* cubic boron arsenide (1 1 0) surface, film thickness 22.0 Å: r2SCAN meta-GGA ionisation energy 5.25 eV
* MgZn4S4Se (Imm2), (100) surface, 7.7 Å film: HSE06 hybrid DFT ionisation energy 6.58 eV
* SnGe₂Se₂Te (1 1 0) surface (Cmc2₁, No. 36), film thickness 11.4 Å: GGA-PBEsol ionisation energy 4.35 eV
* BaZnO2 (Pnma), (100) surface, 9.0 Å film: PBEsol+D3(BJ) ionisation energy 2.54 eV